Calculated properties

PtSbTe (space group Pmn21); GGA-PBEsol; density of states within about 0.2 eV of the Fermi energy 0.519 states/eV per atom; Hill-averaged shear modulus G<sub>H</sub> 28.84 GPa; E<sub>Hill</sub> 79.27 GPa; Poisson's ratio (Hill) 0.374; longitudinal sound velocity v<sub>l</sub> (polycrystalline) 3.780 km/s; S-wave velocity of the polycrystalline material 1.695 km/s
CdS<sub>3</sub>TeZn<sub>3</sub> (space group P3m1, no. 156), +1.5% uniaxial strain along [1-100]; MVS; theoretical energy gap 1.26 eV
SnWS4 (space group P1); HSE06; density of states within about 0.4 eV of the Fermi energy 0.228 states/eV per atom
MoN2 (space group P-6m2), at 5 GPa; r²SCAN (remark: without LO-TO splitting); maximum zone-center phonon frequency (no LO-TO splitting) 1114 cm^-1
AsGa<sub>2</sub>In<sub>2</sub>P<sub>2</sub>Sb (space group P2, no. 3), +2% biaxial strain in the (100) plane; LDA; volume 25.3 Å³ per atom
Al<sub>2</sub>Au<sub>2</sub>BaMg (space group P-3m1, no. 164); GGA-PBEsol; elastic stiffness c33 95.05 GPa; elastic stiffness c44 22.30 GPa; Poisson's ratio (Hill) 0.290; longitudinal sound velocity v<sub>l</sub> (polycrystalline) 3.798 km/s; S-wave velocity of the polycrystalline material 2.064 km/s; Debye temperature from elastic constants 242.3 K
BaAgAsO4 (space group Cmcm); GGA-PBEsol; lowest q = 0 optical phonon frequency ν<sub>opt</sub> (minus sign if imaginary) 31.69 cm^-1; mean clamped-ion dielectric constant 3.835; directionally averaged long-wavelength refractive index 1.958
BeCa<sub>2</sub>O<sub>3</sub> (space group Imm2, no. 44); LDA; theoretical energy gap 2.50 eV